r2SCAN ΔSCF on r2SCAN+rVV10 geometries run on clean MgO(100) surface, surface Mg atom (bonded to 5 O; 2.2 Å below the adsorbate-free surface's top heavy atom) beside intact adsorbed SiCl4, areal coverage of 0.71 per square nanometer (remark: its lab check passed, but had no case like this; its calibration, in a metal, may not carry over; a bond of the surface opens) finished: core-level Mg 2p3/2 binding energy (from the vacuum level of the adsorbate-free surface, calibrated to one measured line) = 53.63 eV